We ran transition-state theory on ωB97M-V//r²SCAN+rVV10 on the reaction O-H* + Mo(NtBu)2(NMe2)2 → O-Mo(NtBu)(NHtBu)(NMe2)2* (Mo(NtBu)2(NMe2)2 = bis(tert-butylimido)bis(dimethylamido)molybdenum) on methylated amorphous SiO2 (a model of SiOCH), with 2.8 Si-CH3 and 1.4 OH per nm² (1.45 nm² cell, gas at 10 Pa) (remark: r2SCAN+rVV10 missed its lab check on sticking probabilities; one patch of a glass that a learned potential made; the slab may have a lower form; with estimated vibrations) and found that its base-10 logarithm of the unimolecular rate constant from the adsorbed state in s⁻¹ at 250 °C is 7.5.